formula; space group; functional; elastic stiffness constant C33 [GPa]; elastic stiffness constant C44 [GPa]; Hill-averaged Poisson ratio; polycrystalline longitudinal sound velocity [km/s]; vt (polycrystal) [km/s]; Debye temperature ΘD from the average sound velocity [K]
Sr₄N₂HCl; R3̄m, No. 166; DFT-HSE06; 75.08; 25.22; 0.230; 4.676; 2.769; 328.8
V₂W₃CN₄; P3m1, No. 156; DFT-PBEsol; 873.5; 205.1; 0.234; 7.497; 4.417; 688.6